First-principles data

With rev-vdW-DF2, we obtain for CH3NC on Si-terminated RhSi(011) in the MnP structure, indexed with b < a < c a Bader charge on the adsorbate (net) of -0.70 e, an adsorption-induced work function change at a coverage of one adsorbate per 1.58 nm² of -0.32 eV and a top harmonic vibrational frequency of the adsorbed species of 3042 1/cm.
With rev-vdW-DF2, we obtain for Ta(CH3)3Cl2 adsorbed on Al-terminated Al3Ta(110) (remark: this method missed its lab check; an adsorbed state has a lower form, perhaps behind a barrier) a ΔE_ads (negative for stable adsorption) of -0.57 eV and an energy of formation from Ta(s), CH4(g), HCl(g) and H2(g) of 0.31 eV.
With ωB97M-V//ωB97X-D3(BJ), we obtain for the gas-phase dissociative ionization e⁻ + GaMe2(OEt) → GaMe2⁺ + OEt + 2 e⁻ (remark: not checked against measurements; a structure keeps a stray imaginary mode) a thermochemical threshold E_th(0 K) of 9.89 eV.
With DFT-r2SCAN, we obtain for polar orthorhombic (Pca21) HfO2 with Ba on 3.12% of the cation sites and compensating vacancies on 1.56% of the O sites (epitaxially strained to the (111) plane of the polar phase at -1% biaxial strain, in its own lowest-energy orientation, single Hf31BaO63 SQS) (remark: not checked against measurements) a shortest edge length of the pseudo-cubic unit cell of 5.015 angstrom, a middle pseudocubic lattice parameter of 5.067 angstrom and a length of the longest pseudocubic cell edge of 5.244 angstrom.
With scalar-relativistic Hartree-Fock, we obtain for an isolated pair of neutral C and Hf atoms (lowest electronic state found, relative to the separate atoms) (remark: not checked against measurements; lacks spin-orbit coupling, which matters here) an energy relative to the separated atoms at R = 0.8 Å of 122.9 eV, an energy relative to the separated atoms at R = 0.9 Å of 71.86 eV, an energy relative to the separated atoms at R = 1 Å of 41.98 eV, an energy relative to the separated atoms at R = 1.1 Å of 24.28 eV, an energy relative to the separated atoms at R = 1.2 Å of 13.81 eV and an energy relative to the separated atoms at R = 1.3 Å of 7.411 eV.
With DFT-r2SCAN, we obtain for cleavage along the (001) plane of Al3Ti [I4/mmm] (D022 structure, cut between atomic planes 2.14 Å apart, with Al outermost on one side and Ti and Al on the other) (remark: r2SCAN probably overstates the clean faces' magnetism) an unrelaxed separation energy at an opening displacement of 1.05 Å of 2.013 J m-2, an unrelaxed separation energy at an opening displacement of 1.4 Å of 2.677 J m-2, an unrelaxed separation energy at an opening displacement of 1.9 Å of 3.315 J m-2, an unrelaxed separation energy at an opening displacement of 2.6 Å of 3.706 J m-2, an unrelaxed separation energy at an opening displacement of 3.6 Å of 3.866 J m-2 and a decohesion energy for complete rigid separation of 3.913 J m-2.
With transition-state theory on r2SCAN+rVV10, we obtain for the reaction [C5H14NSi]* + HfCl4 → Cl* + [C5H14NSi]HfCl3* at a full inhibitor layer of (dimethylamino)trimethylsilane (bound by SiMe3(NMe2) → SiC5H14N* + ½ H2; 1.9 per nm²) on clean Ru(0001) surface (1.57 nm² slab cell, gas phase at 10 Pa) (remark: not checked against measurements; with estimated vibrations) a log10(ν / s⁻¹) of the reaction out of the adsorbed state at 250 °C of 12.6 and a log10 of the surface reaction rate constant relative to the adsorbed state, k in s⁻¹, T = 250 °C of 1.9.
Calculations on hydroxylated bixbyite In2O3(111), with 3.4 bridging OH per nm², after adsorbing 2.3 HCl per nm² (1.78 nm² cell) with HSE06//r2SCAN+rVV10 (remark: a rebuilt layer, which a real surface needn't reach) yield a valence band maximum of the slab's upper half relative to vacuum of -7.55 eV and a conduction band minimum of the slab's upper half relative to vacuum of -4.66 eV.